First-principles data

IrSCl (P6$_3$mc, no. 186)
functional: HSE06
calculated E$_g$ (direct): 2.91 eV